First-principles data

[optB88-vdW//rev-vdW-DF2] MoBr3 adsorbed on Si-terminated tetragonal MoSi2(112) (remark: the same calculation in rev-vdW-DF2 missed its lab check on binding energies): harmonic free energy of adsorption at 10 Pa and 200 °C = -3.50 eV, harmonic free energy of adsorption at 10 Pa and 300 °C = -3.20 eV, harmonic free energy of adsorption at 10 Pa and 400 °C = -2.91 eV
[optB88-vdW//rev-vdW-DF2] AlH(N(CH3)2)2 adsorbed on Al-terminated γ-TiAl(110) (remark: the same calculation in rev-vdW-DF2 missed its lab check on binding energies): harmonic free energy of adsorption at 10 Pa and 200 °C = -1.29 eV, harmonic free energy of adsorption at 10 Pa and 300 °C = -0.98 eV, harmonic free energy of adsorption at 10 Pa and 400 °C = -0.66 eV
[r2SCAN+rVV10//rev-vdW-DF2] SiH3F adsorbed on Ru/Si-terminated CsCl-type RuSi(110) (remark: the same calculation in rev-vdW-DF2 missed its lab check on binding energies; some starts fell apart, so it may be short-lived): harmonic free energy of adsorption at 10 Pa and 200 °C = -0.72 eV, harmonic free energy of adsorption at 10 Pa and 300 °C = -0.47 eV, harmonic free energy of adsorption at 10 Pa and 400 °C = -0.22 eV
[r2SCAN+rVV10//rev-vdW-DF2] CH2CCH2 adsorbed on Ir(111) (remark: the same calculation in rev-vdW-DF2 missed its lab check on binding energies): harmonic free energy of adsorption at 10 Pa and 200 °C = -1.66 eV, harmonic free energy of adsorption at 10 Pa and 300 °C = -1.38 eV, harmonic free energy of adsorption at 10 Pa and 400 °C = -1.11 eV
[RPBE//rev-vdW-DF2] Mo(111) with adsorbed SiCl2 (remark: the same calculation in rev-vdW-DF2 missed its lab check on binding energies; some starts fell apart, so it may be short-lived): harmonic free energy of adsorption at 10 Pa and 200 °C = -1.32 eV, harmonic free energy of adsorption at 10 Pa and 300 °C = -1.07 eV, harmonic free energy of adsorption at 10 Pa and 400 °C = -0.82 eV
[r2SCAN+rVV10//rev-vdW-DF2] CH3CH(CH3)OH adsorbed on the TiSi2 (131) facet terminated by silicon and titanium (C54 structure, a axis shortest, c axis longest) (remark: the same calculation in rev-vdW-DF2 missed its lab check on binding energies): harmonic free energy of adsorption at 10 Pa and 200 °C = -0.36 eV, harmonic free energy of adsorption at 10 Pa and 300 °C = -0.12 eV, harmonic free energy of adsorption at 10 Pa and 400 °C = 0.12 eV
[RPBE//rev-vdW-DF2] H2O adsorbed on Ru(0001) (remark: the same calculation in rev-vdW-DF2 missed its lab check on binding energies): harmonic free energy of adsorption at 10 Pa and 200 °C = 0.88 eV, harmonic free energy of adsorption at 10 Pa and 300 °C = 1.09 eV, harmonic free energy of adsorption at 10 Pa and 400 °C = 1.29 eV
[rev-vdW-DF2] CH3CH2CH3 adspecies on the Al termination of Al3Ta(110) (remark: this method missed its lab check on binding energies): harmonic free energy of adsorption at 10 Pa and 200 °C = 0.77 eV, harmonic free energy of adsorption at 10 Pa and 300 °C = 0.97 eV, harmonic free energy of adsorption at 10 Pa and 400 °C = 1.18 eV
[r2SCAN+rVV10//rev-vdW-DF2] SiBr2I2 adspecies on the Si termination of TaSi2(10-12) (remark: the same calculation in rev-vdW-DF2 missed its lab check on binding energies): harmonic free energy of adsorption at 10 Pa and 200 °C = 0.72 eV, harmonic free energy of adsorption at 10 Pa and 300 °C = 0.99 eV, harmonic free energy of adsorption at 10 Pa and 400 °C = 1.25 eV
[rev-vdW-DF2] Al(N(CH3)2)2Cp adsorbed on Al-terminated θ-CuAl2(001) (remark: this method missed its lab check on binding energies): harmonic free energy of adsorption at 10 Pa and 200 °C = -0.95 eV, harmonic free energy of adsorption at 10 Pa and 300 °C = -0.62 eV, harmonic free energy of adsorption at 10 Pa and 400 °C = -0.29 eV
[r2SCAN+rVV10//rev-vdW-DF2] CFCOH adsorbed on Rh(211) (remark: the same calculation in rev-vdW-DF2 missed its lab check on binding energies; the slab's lower magnetic state isn't used): harmonic free energy of adsorption at 10 Pa and 200 °C = -3.79 eV, harmonic free energy of adsorption at 10 Pa and 300 °C = -3.49 eV, harmonic free energy of adsorption at 10 Pa and 400 °C = -3.20 eV
[r2SCAN+rVV10//rev-vdW-DF2] Al(CH3CH(CH2)CH3)Cl2 adsorbed on Al/Ni-terminated NiAl(110) (remark: the same calculation in rev-vdW-DF2 missed its lab check on binding energies): harmonic free energy of adsorption at 10 Pa and 200 °C = -0.53 eV, harmonic free energy of adsorption at 10 Pa and 300 °C = -0.25 eV, harmonic free energy of adsorption at 10 Pa and 400 °C = 0.03 eV
[optB88-vdW//rev-vdW-DF2] Co(0001) with adsorbed C2H2 (remark: the same calculation in rev-vdW-DF2 missed its lab check on binding energies): harmonic free energy of adsorption at 10 Pa and 200 °C = -1.53 eV, harmonic free energy of adsorption at 10 Pa and 300 °C = -1.28 eV, harmonic free energy of adsorption at 10 Pa and 400 °C = -1.02 eV
[r2SCAN+rVV10//rev-vdW-DF2] SiBr2Cl2 adspecies on the Si termination of Mo5Si3(110) (remark: the same calculation in rev-vdW-DF2 missed its lab check on binding energies): harmonic free energy of adsorption at 10 Pa and 200 °C = 0.80 eV, harmonic free energy of adsorption at 10 Pa and 300 °C = 1.06 eV, harmonic free energy of adsorption at 10 Pa and 400 °C = 1.31 eV
[rev-vdW-DF2] AlH3(N(CH3)3) adsorbed on Cu(111) (remark: this method missed its lab check on binding energies): harmonic free energy of adsorption at 10 Pa and 200 °C = -0.28 eV, harmonic free energy of adsorption at 10 Pa and 300 °C = -0.02 eV, harmonic free energy of adsorption at 10 Pa and 400 °C = 0.23 eV
[optB88-vdW//rev-vdW-DF2] SiH3OCH(CH2N(CH3)2)(CH3) adsorbed on Ni/Si-terminated NiSi(111) (remark: the same calculation in rev-vdW-DF2 missed its lab check on binding energies; some starts fell apart, so it may be short-lived): harmonic free energy of adsorption at 10 Pa and 200 °C = 0.18 eV, harmonic free energy of adsorption at 10 Pa and 300 °C = 0.46 eV, harmonic free energy of adsorption at 10 Pa and 400 °C = 0.73 eV